Relaxed structures from a DFT study of these cases, among others:
- the reaction HF(g) → HF(surface, split or whole) on β-Si3N4(0001) with 6.0 F and 6.0 NH per nm², after adsorbing 0.7 HF per nm²
- the removal of one surface atom as SiF4(g) on β-Si3N4(0001) with 6.0 F and 6.0 NH per nm², after adsorbing 0.7 HF per nm²
- the removal of one surface atom as NH3(g) on β-Si3N4(0001) with 6.0 F and 6.0 NH per nm², after adsorbing 0.7 HF per nm²
- the reaction HF(g) → HF(surface, split or whole) on β-Si3N4(0001) with 6.0 F and 6.0 NH per nm², after adsorbing 1.3 HF per nm²
- the removal of one surface atom as SiF4(g) on β-Si3N4(0001) with 6.0 F and 6.0 NH per nm², after adsorbing 1.3 HF per nm²
- the removal of one surface atom as NH3(g) on β-Si3N4(0001) with 6.0 F and 6.0 NH per nm², after adsorbing 1.3 HF per nm²
- the reaction HF(g) → HF(surface, split or whole) on β-Si3N4(0001) with 6.0 F and 6.0 NH per nm², after adsorbing 2.7 HF per nm²
- the removal of one surface atom as SiF4(g) on β-Si3N4(0001) with 6.0 F and 6.0 NH per nm², after adsorbing 2.7 HF per nm²

They can include metastable forms and reference structures, such as a clean host or a free molecule. Learned potentials proposed many of the starting structures, and made any amorphous part.

The starting surface (F9H27N60Si45), relaxed in r2SCAN+rVV10 with the first 60 atoms held:
141
Lattice="13.1581 0 0 -6.5791 11.3953 0 0 0 28" pbc="T T F"
H 10.907 0.976 2
H 6.859 1.361 2
H 1.971 1.461 2
H 4.328 4.775 2
H 0.28 5.159 2
H 8.55 5.26 2
H -2.251 8.573 2
H 6.859 8.958 2
H 1.971 9.058 2
H 4.546 1.866 2.36
H -0.657 2.727 2.36
H 9.269 3.005 2.359
H -2.033 5.664 2.36
H 5.922 6.525 2.36
H 2.689 6.803 2.359
H 4.546 9.463 2.36
H -0.657 10.323 2.36
H -3.89 10.602 2.359
N 8.772 0 3.197
Si 10.487 0.212 3.197
Si 7.731 1.379 3.197
Si 1.52 2.207 3.197
N -0.203 2.392 3.197
N 4.609 2.426 3.197
N 8.752 2.779 3.197
N 2.193 3.798 3.197
Si 3.908 4.011 3.197
Si 1.152 5.177 3.197
Si 8.099 6.006 3.197
N -1.97 6.225 3.197
N 6.376 6.191 3.197
N 2.173 6.577 3.197
N -4.386 7.597 3.197
Si -2.672 7.809 3.197
Si 7.731 8.975 3.197
Si 1.52 9.804 3.197
N -0.203 9.989 3.197
N 4.609 10.023 3.197
N -4.406 10.375 3.197
N 4.386 0 4.649
N 10.985 1.02 4.649
N 1.97 1.372 4.649
N 6.783 1.406 4.649
Si 5.059 1.591 4.649
Si -1.152 2.42 4.649
Si 9.251 3.586 4.649
N -2.193 3.799 4.649
N 4.406 4.818 4.649
N 0.203 5.205 4.649
N 8.549 5.171 4.649
Si -1.52 5.389 4.649
Si 5.427 6.218 4.649
Si 2.672 7.384 4.649
N 4.386 7.597 4.649
N -2.173 8.617 4.649
N 1.97 8.969 4.649
N 6.782 9.003 4.649
Si 5.059 9.188 4.649
Si -1.152 10.017 4.649
Si -3.908 11.183 4.649
N 8.772 0 6.103
Si 10.489 0.203 6.092
Si 7.739 1.385 6.092
Si 1.51 2.211 6.092
N -0.218 2.386 6.104
N 4.619 2.415 6.104
N 8.756 2.793 6.104
N 2.193 3.799 6.103
Si 3.909 4 6.092
Si 1.159 5.184 6.092
Si 8.089 6.01 6.092
N -1.956 6.215 6.104
N 6.361 6.187 6.104
N 2.175 6.593 6.104
N -4.386 7.597 6.103
Si -2.669 7.8 6.092
Si 7.739 8.982 6.092
Si 1.51 9.807 6.092
N -0.218 9.982 6.104
N 4.622 10.013 6.104
N -4.404 10.391 6.104
N 10.949 1.029 7.536
N 1.995 1.399 7.536
N 6.792 1.371 7.535
N 4.37 4.827 7.535
N 0.214 5.17 7.536
N 8.575 5.197 7.536
N -2.21 8.626 7.536
N 1.996 8.996 7.536
N 6.793 8.968 7.536
Si 5.076 1.589 7.57
Si -1.162 2.406 7.57
Si 9.244 3.602 7.57
Si -1.502 5.388 7.571
Si 5.417 6.205 7.57
Si 2.665 7.4 7.571
Si 5.076 9.186 7.571
Si -1.162 10.003 7.571
Si -3.914 11.199 7.57
N 4.386 0 7.672
N -2.193 3.799 7.672
N 4.386 7.597 7.672
N -0.141 2.353 8.945
N 4.612 2.5 8.945
N 8.686 2.744 8.944
N 6.439 6.151 8.944
N -1.966 6.299 8.945
N 2.108 6.542 8.945
N -0.141 9.948 8.945
N 4.613 10.098 8.945
N -4.472 10.341 8.945
Si 10.464 0.231 8.981
Si 7.726 1.35 8.98
Si 1.546 2.218 8.981
Si 3.886 4.029 8.98
Si 1.148 5.149 8.98
Si 8.126 6.016 8.981
Si -2.694 7.827 8.981
Si 7.727 8.947 8.98
Si 1.547 9.815 8.981
N 8.772 0 9.132
N 2.194 3.798 9.133
N -4.386 7.597 9.133
H 4.643 1.979 9.812
H -0.607 2.592 9.811
H 9.12 3.034 9.812
H -1.932 5.779 9.813
H 5.973 6.389 9.811
H 2.547 6.827 9.812
H 4.647 9.578 9.813
H -0.609 10.174 9.814
H -4.035 10.628 9.812
F 10.924 1.071 10.255
F 6.768 1.329 10.254
F 2.045 1.399 10.254
F 4.345 4.87 10.254
F 0.189 5.126 10.254
F 8.625 5.197 10.254
F -2.234 8.669 10.254
F 6.768 8.924 10.254
F 2.044 8.996 10.255

The surface at one coverage (F10H28N60Si45), relaxed in r2SCAN+rVV10 with the first 60 atoms held:
143
Lattice="13.1581 0 0 -6.5791 11.3953 0 0 0 28" pbc="T T F"
H 10.907 0.976 2
H 6.859 1.361 2
H 1.971 1.461 2
H 4.328 4.775 2
H 0.28 5.159 2
H 8.55 5.26 2
H -2.251 8.573 2
H 6.859 8.958 2
H 1.971 9.058 2
H 4.546 1.866 2.36
H -0.657 2.727 2.36
H 9.269 3.005 2.359
H -2.033 5.664 2.36
H 5.922 6.525 2.36
H 2.689 6.803 2.359
H 4.546 9.463 2.36
H -0.657 10.323 2.36
H -3.89 10.602 2.359
N 8.772 0 3.197
Si 10.487 0.212 3.197
Si 7.731 1.379 3.197
Si 1.52 2.207 3.197
N -0.203 2.392 3.197
N 4.609 2.426 3.197
N 8.752 2.779 3.197
N 2.193 3.798 3.197
Si 3.908 4.011 3.197
Si 1.152 5.177 3.197
Si 8.099 6.006 3.197
N -1.97 6.225 3.197
N 6.376 6.191 3.197
N 2.173 6.577 3.197
N -4.386 7.597 3.197
Si -2.672 7.809 3.197
Si 7.731 8.975 3.197
Si 1.52 9.804 3.197
N -0.203 9.989 3.197
N 4.609 10.023 3.197
N -4.406 10.375 3.197
N 4.386 0 4.649
N 10.985 1.02 4.649
N 1.97 1.372 4.649
N 6.783 1.406 4.649
Si 5.059 1.591 4.649
Si -1.152 2.42 4.649
Si 9.251 3.586 4.649
N -2.193 3.799 4.649
N 4.406 4.818 4.649
N 0.203 5.205 4.649
N 8.549 5.171 4.649
Si -1.52 5.389 4.649
Si 5.427 6.218 4.649
Si 2.672 7.384 4.649
N 4.386 7.597 4.649
N -2.173 8.617 4.649
N 1.97 8.969 4.649
N 6.782 9.003 4.649
Si 5.059 9.188 4.649
Si -1.152 10.017 4.649
Si -3.908 11.183 4.649
N 8.774 0.001 6.106
Si 10.491 0.203 6.093
Si 7.738 1.386 6.093
Si 1.507 2.21 6.093
N -0.22 2.384 6.101
N 4.62 2.415 6.105
N 8.756 2.793 6.105
N 2.191 3.797 6.105
Si 3.908 4 6.092
Si 1.159 5.185 6.093
Si 8.09 6.009 6.093
N -1.957 6.216 6.103
N 6.361 6.184 6.103
N 2.176 6.593 6.103
N -4.385 7.597 6.103
Si -2.668 7.798 6.094
Si 7.741 8.982 6.092
Si 1.509 9.809 6.092
N -0.219 9.984 6.105
N 4.623 10.014 6.104
N -4.403 10.392 6.105
N 10.96 1.026 7.545
N 1.979 1.395 7.542
N 6.793 1.369 7.538
N 4.371 4.825 7.536
N 0.215 5.179 7.538
N 8.572 5.197 7.538
N -2.205 8.619 7.541
N 1.995 8.998 7.536
N 6.795 8.968 7.535
Si 5.076 1.588 7.572
Si -1.159 2.415 7.57
Si 9.246 3.605 7.571
Si -1.503 5.39 7.572
Si 5.416 6.202 7.568
Si 2.666 7.403 7.568
Si 5.08 9.179 7.565
Si -1.165 10.002 7.573
Si -3.918 11.199 7.574
N 4.383 0 7.673
N -2.191 3.801 7.657
N 4.387 7.595 7.664
N 4.611 2.499 8.946
N 8.695 2.747 8.948
N 6.434 6.155 8.943
N 2.115 6.55 8.946
N -0.142 9.952 8.947
N 4.609 10.083 8.941
N -4.474 10.34 8.948
Si 10.462 0.21 8.97
Si 7.729 1.359 8.982
Si 1.54 2.226 8.984
N -0.148 2.39 8.954
Si 3.885 4.029 8.982
Si 1.152 5.16 8.983
Si 8.12 6.018 8.982
N -1.977 6.286 8.952
Si -2.693 7.819 8.987
Si 7.727 8.945 8.983
Si 1.543 9.815 8.981
N 8.773 0.003 9.132
N 2.193 3.804 9.134
N -4.387 7.596 9.135
H -0.559 2.88 9.744
H 4.628 1.974 9.811
H 9.05 3.123 9.821
H -2 5.732 9.803
H 5.966 6.381 9.812
H 2.554 6.834 9.812
H 4.635 9.559 9.807
H -0.611 10.175 9.816
H -4.033 10.624 9.815
F 10.942 0.987 10.3
F 6.776 1.338 10.259
F 2.047 1.401 10.251
F 4.349 4.872 10.253
F 0.199 5.138 10.256
F 8.602 5.198 10.258
F -2.235 8.671 10.254
F 6.763 8.924 10.252
F 2.047 9.002 10.256
H 10.907 2.51 10.956
F 10.94 3.441 11.05

The surface at one coverage (F11H29N60Si45), relaxed in r2SCAN+rVV10 with the first 60 atoms held:
145
Lattice="13.1581 0 0 -6.5791 11.3953 0 0 0 28" pbc="T T F"
H 10.907 0.976 2
H 6.859 1.361 2
H 1.971 1.461 2
H 4.328 4.775 2
H 0.28 5.159 2
H 8.55 5.26 2
H -2.251 8.573 2
H 6.859 8.958 2
H 1.971 9.058 2
H 4.546 1.866 2.36
H -0.657 2.727 2.36
H 9.269 3.005 2.359
H -2.033 5.664 2.36
H 5.922 6.525 2.36
H 2.689 6.803 2.359
H 4.546 9.463 2.36
H -0.657 10.323 2.36
H -3.89 10.602 2.359
N 8.772 0 3.197
Si 10.487 0.212 3.197
Si 7.731 1.379 3.197
Si 1.52 2.207 3.197
N -0.203 2.392 3.197
N 4.609 2.426 3.197
N 8.752 2.779 3.197
N 2.193 3.798 3.197
Si 3.908 4.011 3.197
Si 1.152 5.177 3.197
Si 8.099 6.006 3.197
N -1.97 6.225 3.197
N 6.376 6.191 3.197
N 2.173 6.577 3.197
N -4.386 7.597 3.197
Si -2.672 7.809 3.197
Si 7.731 8.975 3.197
Si 1.52 9.804 3.197
N -0.203 9.989 3.197
N 4.609 10.023 3.197
N -4.406 10.375 3.197
N 4.386 0 4.649
N 10.985 1.02 4.649
N 1.97 1.372 4.649
N 6.783 1.406 4.649
Si 5.059 1.591 4.649
Si -1.152 2.42 4.649
Si 9.251 3.586 4.649
N -2.193 3.799 4.649
N 4.406 4.818 4.649
N 0.203 5.205 4.649
N 8.549 5.171 4.649
Si -1.52 5.389 4.649
Si 5.427 6.218 4.649
Si 2.672 7.384 4.649
N 4.386 7.597 4.649
N -2.173 8.617 4.649
N 1.97 8.969 4.649
N 6.782 9.003 4.649
Si 5.059 9.188 4.649
Si -1.152 10.017 4.649
Si -3.908 11.183 4.649
N 8.77 0.002 6.144
Si 10.485 0.205 6.107
Si 7.736 1.389 6.097
Si 1.509 2.207 6.095
N -0.225 2.368 6.109
N 4.59 2.409 6.097
N 8.778 2.784 6.088
N 2.185 3.801 6.105
Si 3.903 3.997 6.091
Si 1.158 5.189 6.093
Si 8.083 6.008 6.088
N -1.956 6.211 6.106
N 6.359 6.182 6.104
N 2.166 6.607 6.109
N -4.382 7.59 6.108
Si -2.664 7.799 6.094
Si 7.742 8.977 6.089
Si 1.508 9.809 6.102
N -0.219 9.966 6.101
N 4.629 10.018 6.103
N -4.406 10.387 6.102
N 1.991 1.391 7.538
N 6.732 1.397 7.453
Si 9.274 3.62 7.508
N 4.37 4.815 7.538
N 0.215 5.167 7.537
N 8.56 5.176 7.531
N -2.202 8.619 7.541
N 6.798 8.951 7.531
N 10.917 1.026 7.577
Si 5.05 1.587 7.569
Si -1.163 2.393 7.579
Si -1.494 5.388 7.572
Si 5.413 6.193 7.569
Si 2.664 7.41 7.578
N 2.015 9.027 7.561
Si 5.084 9.172 7.556
Si -1.158 10.008 7.57
Si -3.923 11.186 7.575
N -2.187 3.793 7.666
N 4.387 7.589 7.663
N -2.208 11.384 7.683
H 7.21 1.131 8.304
F 8.745 2.811 8.777
N -0.133 2.371 8.941
N 6.438 6.143 8.942
N -1.971 6.287 8.947
N 2.116 6.53 8.937
N -0.126 9.97 8.936
N 4.616 10.067 8.93
N -4.484 10.323 8.947
Si 10.5 0.206 9.041
Si 1.552 2.214 8.983
N 4.61 2.487 8.96
Si 3.893 4.018 8.99
Si 1.153 5.141 8.98
Si 8.124 5.997 8.982
Si -2.69 7.821 8.985
Si 7.722 8.925 8.983
Si 1.556 9.814 9.027
N 2.199 3.793 9.137
N 8.774 7.574 9.142
N 2.261 11.364 9.473
H 4.671 1.967 9.826
H -0.598 2.595 9.811
H -1.941 5.762 9.813
H 5.972 6.374 9.81
H 2.518 6.837 9.814
H 4.58 9.511 9.776
H -0.593 10.309 9.768
H -4.034 10.603 9.811
F 8.61 5.121 10.224
F 1.99 8.88 10.249
F 11.111 1.012 10.274
F 2.031 1.387 10.258
F 4.354 4.865 10.26
F 0.195 5.127 10.255
F -2.231 8.662 10.256
F 6.76 8.895 10.253
F 6.624 0.985 10.513
Si 8.161 0.735 10.876
H 8.787 3.012 11.019
N 8.775 2.144 11.529
F 1.562 11.051 12.036
H 9.505 2.098 12.22

The surface at one coverage (F11H29N60Si45), relaxed in r2SCAN+rVV10 with the first 60 atoms held:
145
Lattice="13.1581 0 0 -6.5791 11.3953 0 0 0 28" pbc="T T F"
H 10.907 0.976 2
H 6.859 1.361 2
H 1.971 1.461 2
H 4.328 4.775 2
H 0.28 5.159 2
H 8.55 5.26 2
H -2.251 8.573 2
H 6.859 8.958 2
H 1.971 9.058 2
H 4.546 1.866 2.36
H -0.657 2.727 2.36
H 9.269 3.005 2.359
H -2.033 5.664 2.36
H 5.922 6.525 2.36
H 2.689 6.803 2.359
H 4.546 9.463 2.36
H -0.657 10.323 2.36
H -3.89 10.602 2.359
N 8.772 0 3.197
Si 10.487 0.212 3.197
Si 7.731 1.379 3.197
Si 1.52 2.207 3.197
N -0.203 2.392 3.197
N 4.609 2.426 3.197
N 8.752 2.779 3.197
N 2.193 3.798 3.197
Si 3.908 4.011 3.197
Si 1.152 5.177 3.197
Si 8.099 6.006 3.197
N -1.97 6.225 3.197
N 6.376 6.191 3.197
N 2.173 6.577 3.197
N -4.386 7.597 3.197
Si -2.672 7.809 3.197
Si 7.731 8.975 3.197
Si 1.52 9.804 3.197
N -0.203 9.989 3.197
N 4.609 10.023 3.197
N -4.406 10.375 3.197
N 4.386 0 4.649
N 10.985 1.02 4.649
N 1.97 1.372 4.649
N 6.783 1.406 4.649
Si 5.059 1.591 4.649
Si -1.152 2.42 4.649
Si 9.251 3.586 4.649
N -2.193 3.799 4.649
N 4.406 4.818 4.649
N 0.203 5.205 4.649
N 8.549 5.171 4.649
Si -1.52 5.389 4.649
Si 5.427 6.218 4.649
Si 2.672 7.384 4.649
N 4.386 7.597 4.649
N -2.173 8.617 4.649
N 1.97 8.969 4.649
N 6.782 9.003 4.649
Si 5.059 9.188 4.649
Si -1.152 10.017 4.649
Si -3.908 11.183 4.649
Si 10.483 0.202 6.099
Si 7.737 1.386 6.097
Si 1.511 2.209 6.093
N -0.219 2.378 6.102
N 4.577 2.412 6.085
N 8.779 2.78 6.091
N 2.185 3.801 6.106
Si 3.9 4.001 6.088
Si 1.158 5.186 6.092
Si 8.086 6.005 6.094
N -1.951 6.213 6.107
N 6.36 6.186 6.105
N 2.17 6.599 6.105
N -4.371 7.588 6.118
Si -2.652 7.802 6.104
Si 7.743 8.97 6.088
Si 1.5 9.809 6.099
N -0.227 9.979 6.121
N 4.624 10.014 6.104
N -4.409 10.383 6.098
N 2.189 11.392 6.124
N 10.939 1.026 7.55
N 1.977 1.389 7.539
N 6.72 1.421 7.451
Si 9.274 3.608 7.52
N 4.377 4.811 7.539
N 0.216 5.167 7.537
N 8.551 5.164 7.537
N 6.798 8.939 7.527
N 4.357 0.001 7.648
Si 5.034 1.598 7.554
Si -1.159 2.392 7.567
Si -1.494 5.373 7.563
Si 5.409 6.199 7.57
Si 2.656 7.401 7.576
N -2.167 8.611 7.571
N 1.957 8.995 7.559
Si 5.088 9.177 7.561
Si -1.164 10.033 7.601
Si -3.936 11.186 7.569
N -2.186 3.787 7.651
N 4.378 7.596 7.669
H 7.213 1.359 8.33
F 8.774 2.789 8.794
N -0.148 2.366 8.943
N 6.431 6.149 8.944
N -1.984 6.249 8.943
N 2.122 6.513 8.935
N 4.659 10.09 8.938
N -4.481 10.313 8.937
Si 10.507 0.218 9.011
Si 1.534 2.208 8.986
N 4.596 2.478 8.96
Si 3.886 4.014 8.986
Si 1.15 5.132 8.982
Si 8.115 5.986 8.989
Si -2.693 7.78 8.986
Si 7.725 8.919 8.978
Si 1.528 9.805 9.013
N 2.192 3.783 9.14
N 8.774 7.565 9.139
N -0.184 10.074 9.055
N 2.281 11.309 9.282
H 8.338 0.618 9.786
H 4.456 1.895 9.778
H -0.626 2.579 9.81
H -2.025 5.692 9.788
H 5.966 6.384 9.811
H 2.568 6.792 9.8
H 4.615 9.539 9.787
H -4.009 10.588 9.791
F 8.6 5.125 10.233
F 1.98 8.855 10.217
F 10.973 1.101 10.252
F 2.008 1.384 10.262
F 4.339 4.871 10.254
F 0.197 5.133 10.26
F -2.203 8.542 10.305
F 6.77 8.884 10.254
Si -0.704 10.752 10.549
F -2.24 11.17 10.534
F 6.541 0.806 10.731
N -0.231 9.893 11.896
H -0.308 8.895 11.971
H 0.12 10.337 12.726

The surface at one coverage (F13H31N60Si45), relaxed in r2SCAN+rVV10 with the first 60 atoms held:
149
Lattice="13.1581 0 0 -6.5791 11.3953 0 0 0 28" pbc="T T F"
H 10.907 0.976 2
H 6.859 1.361 2
H 1.971 1.461 2
H 4.328 4.775 2
H 0.28 5.159 2
H 8.55 5.26 2
H -2.251 8.573 2
H 6.859 8.958 2
H 1.971 9.058 2
H 4.546 1.866 2.36
H -0.657 2.727 2.36
H 9.269 3.005 2.359
H -2.033 5.664 2.36
H 5.922 6.525 2.36
H 2.689 6.803 2.359
H 4.546 9.463 2.36
H -0.657 10.323 2.36
H -3.89 10.602 2.359
N 8.772 0 3.197
Si 10.487 0.212 3.197
Si 7.731 1.379 3.197
Si 1.52 2.207 3.197
N -0.203 2.392 3.197
N 4.609 2.426 3.197
N 8.752 2.779 3.197
N 2.193 3.798 3.197
Si 3.908 4.011 3.197
Si 1.152 5.177 3.197
Si 8.099 6.006 3.197
N -1.97 6.225 3.197
N 6.376 6.191 3.197
N 2.173 6.577 3.197
N -4.386 7.597 3.197
Si -2.672 7.809 3.197
Si 7.731 8.975 3.197
Si 1.52 9.804 3.197
N -0.203 9.989 3.197
N 4.609 10.023 3.197
N -4.406 10.375 3.197
N 4.386 0 4.649
N 10.985 1.02 4.649
N 1.97 1.372 4.649
N 6.783 1.406 4.649
Si 5.059 1.591 4.649
Si -1.152 2.42 4.649
Si 9.251 3.586 4.649
N -2.193 3.799 4.649
N 4.406 4.818 4.649
N 0.203 5.205 4.649
N 8.549 5.171 4.649
Si -1.52 5.389 4.649
Si 5.427 6.218 4.649
Si 2.672 7.384 4.649
N 4.386 7.597 4.649
N -2.173 8.617 4.649
N 1.97 8.969 4.649
N 6.782 9.003 4.649
Si 5.059 9.188 4.649
Si -1.152 10.017 4.649
Si -3.908 11.183 4.649
Si 10.479 0.204 6.103
Si 7.736 1.388 6.103
Si 1.505 2.209 6.093
N -0.227 2.37 6.111
N 4.595 2.41 6.097
N 8.774 2.788 6.094
N 2.188 3.801 6.108
Si 3.906 3.995 6.087
Si 1.16 5.189 6.092
Si 8.083 6.009 6.084
N -1.961 6.211 6.105
N 6.358 6.181 6.104
N 2.18 6.598 6.109
N 8.774 7.589 6.106
Si -2.666 7.8 6.093
Si 7.743 8.978 6.088
Si 1.505 9.808 6.101
N -0.222 9.97 6.1
N 4.631 10.019 6.104
N -4.405 10.388 6.103
N 2.187 11.394 6.133
N 1.991 1.395 7.536
N 6.743 1.41 7.468
Si 9.27 3.612 7.523
N 4.385 4.812 7.542
N 0.212 5.166 7.533
N 8.552 5.176 7.532
N -2.208 8.628 7.535
N 2.013 9.015 7.55
N 6.803 8.956 7.532
N 10.893 1.032 7.561
Si 5.064 1.589 7.568
Si -1.178 2.384 7.578
Si -1.499 5.385 7.568
Si 5.416 6.204 7.57
Si 2.672 7.411 7.575
Si 5.089 9.197 7.571
Si -1.157 10.013 7.573
Si -3.92 11.194 7.571
N -2.19 3.795 7.662
N 4.398 7.602 7.68
N -2.208 11.394 7.685
H 7.213 1.171 8.34
F 8.747 2.843 8.815
N -0.146 2.357 8.941
N -1.977 6.29 8.942
N 2.138 6.509 8.927
N -0.14 9.955 8.935
N 4.669 10.115 8.945
Si 10.458 0.222 9.039
Si 1.531 2.207 8.977
N 4.606 2.488 8.969
Si 3.864 4.012 8.967
Si 1.146 5.145 8.975
Si 8.138 6.034 8.954
N 6.442 6.145 8.959
Si -2.678 7.831 8.981
Si 7.728 8.951 8.979
Si 1.544 9.798 9.019
N -4.482 10.346 8.952
N 2.183 3.787 9.135
N -4.377 7.599 9.131
N 2.247 11.311 9.456
H 6.03 6.639 9.744
H 4.438 1.881 9.763
H -0.628 2.52 9.817
H -1.93 5.772 9.811
H 2.447 6.887 9.814
H 4.574 9.561 9.791
H -0.563 10.334 9.776
H -4.008 10.604 9.809
F 10.984 1.18 10.197
F 8.636 5.18 10.227
F 1.971 8.82 10.214
F 2.045 1.397 10.253
F 4.342 4.832 10.275
F 0.197 5.148 10.254
F -2.235 8.663 10.26
F 6.77 8.877 10.252
F 6.876 1.188 10.386
H 6.678 2.618 10.908
H 7.509 4.063 11.042
Si 8.297 0.379 11.094
H 5.839 4.102 11.112
N 6.673 3.57 11.367
F 8.62 1.819 11.762
F 0.64 10.781 11.767
F 2.972 11.069 11.87
H 6.741 3.437 12.371

The surface at one coverage (F15H33N60Si45), relaxed in r2SCAN+rVV10 with the first 60 atoms held:
153
Lattice="13.1581 0 0 -6.5791 11.3953 0 0 0 28" pbc="T T F"
H 10.907 0.976 2
H 6.859 1.361 2
H 1.971 1.461 2
H 4.328 4.775 2
H 0.28 5.159 2
H 8.55 5.26 2
H -2.251 8.573 2
H 6.859 8.958 2
H 1.971 9.058 2
H 4.546 1.866 2.36
H -0.657 2.727 2.36
H 9.269 3.005 2.359
H -2.033 5.664 2.36
H 5.922 6.525 2.36
H 2.689 6.803 2.359
H 4.546 9.463 2.36
H -0.657 10.323 2.36
H -3.89 10.602 2.359
N 8.772 0 3.197
Si 10.487 0.212 3.197
Si 7.731 1.379 3.197
Si 1.52 2.207 3.197
N -0.203 2.392 3.197
N 4.609 2.426 3.197
N 8.752 2.779 3.197
N 2.193 3.798 3.197
Si 3.908 4.011 3.197
Si 1.152 5.177 3.197
Si 8.099 6.006 3.197
N -1.97 6.225 3.197
N 6.376 6.191 3.197
N 2.173 6.577 3.197
N -4.386 7.597 3.197
Si -2.672 7.809 3.197
Si 7.731 8.975 3.197
Si 1.52 9.804 3.197
N -0.203 9.989 3.197
N 4.609 10.023 3.197
N -4.406 10.375 3.197
N 4.386 0 4.649
N 10.985 1.02 4.649
N 1.97 1.372 4.649
N 6.783 1.406 4.649
Si 5.059 1.591 4.649
Si -1.152 2.42 4.649
Si 9.251 3.586 4.649
N -2.193 3.799 4.649
N 4.406 4.818 4.649
N 0.203 5.205 4.649
N 8.549 5.171 4.649
Si -1.52 5.389 4.649
Si 5.427 6.218 4.649
Si 2.672 7.384 4.649
N 4.386 7.597 4.649
N -2.173 8.617 4.649
N 1.97 8.969 4.649
N 6.782 9.003 4.649
Si 5.059 9.188 4.649
Si -1.152 10.017 4.649
Si -3.908 11.183 4.649
Si 10.482 0.199 6.107
Si 7.739 1.389 6.094
Si 1.5 2.208 6.099
N -0.229 2.349 6.108
N 4.595 2.409 6.097
N 8.768 2.792 6.092
N 2.185 3.795 6.148
Si 3.903 3.997 6.107
Si 1.16 5.188 6.094
Si 8.079 6.007 6.099
N 6.35 6.148 6.108
N -1.984 6.207 6.097
N 2.189 6.591 6.092
N 8.764 7.593 6.148
Si -2.676 7.796 6.107
Si 7.739 8.986 6.094
Si 1.5 9.805 6.099
N -0.229 9.946 6.108
N 4.595 10.006 6.097
N -4.39 10.389 6.091
N 2.185 11.391 6.148
N 6.738 1.385 7.447
N 0.159 5.184 7.447
N 6.738 8.982 7.447
Si 9.264 3.616 7.522
Si 2.685 7.414 7.522
Si -3.894 11.212 7.522
N 10.921 1.007 7.583
N 1.998 1.399 7.554
Si 5.064 1.573 7.555
Si -1.163 2.383 7.581
N 4.342 4.805 7.583
N 8.576 5.197 7.555
Si -1.515 5.372 7.555
Si 5.416 6.182 7.581
N -2.237 8.604 7.583
N 1.998 8.996 7.555
Si 5.064 9.17 7.555
Si -1.163 9.98 7.581
N 10.958 3.772 7.675
N 4.379 7.571 7.675
N -2.2 11.369 7.675
H 7.21 1.119 8.301
H 0.631 4.917 8.301
H 7.21 8.715 8.301
F 8.728 2.778 8.767
F 2.149 6.576 8.767
F -4.431 10.374 8.767
N -0.117 2.373 8.933
N 4.605 2.444 8.944
N -1.974 6.242 8.944
N 6.462 6.172 8.933
N -0.117 9.97 8.933
N 4.606 10.041 8.944
Si 1.561 2.18 9.032
Si 8.14 5.979 9.032
Si 1.561 9.777 9.032
Si 10.505 0.186 9.05
Si 3.926 3.984 9.05
Si -2.653 7.782 9.051
N 2.269 3.719 9.493
N -4.31 7.517 9.493
N 2.269 11.316 9.493
H 4.563 1.875 9.782
H -0.587 2.683 9.775
H -2.017 5.674 9.782
H 5.993 6.485 9.774
H 4.565 9.473 9.782
H -0.587 10.28 9.775
F 1.971 1.176 10.205
F 8.55 4.974 10.205
F 1.971 8.773 10.205
F 11.114 1.01 10.27
F 4.534 4.809 10.27
F -2.044 8.606 10.27
F 6.635 1.054 10.462
F 0.056 4.852 10.462
F 6.635 8.651 10.461
Si 8.135 0.696 10.874
Si 1.556 4.494 10.874
Si 8.135 8.293 10.874
H 8.726 2.952 11.121
H 2.149 6.749 11.123
H -4.431 10.55 11.12
N 8.79 2.057 11.584
N 2.21 5.854 11.586
N -4.368 9.655 11.583
F 1.409 3.361 11.975
F 7.988 7.162 11.976
F 1.409 10.959 11.975
H 9.624 1.988 12.143
H 3.044 5.784 12.145
H -3.535 9.586 12.143
